Computed values

compound & symmetry & case & functional & result \\
\hline
orthorhombic Mg$_5$ZnO$_6$ & Cmmm & (010) surface, film 6.3 angstroms in thickness & PBE+D3(BJ) & valence band maximum below the vacuum level 4.3 eV \\
SrAuSi3 & I4mm & - & PBEsol & N(E) within ~0.4 eV of E$_F$ 0.271 states/eV per atom \\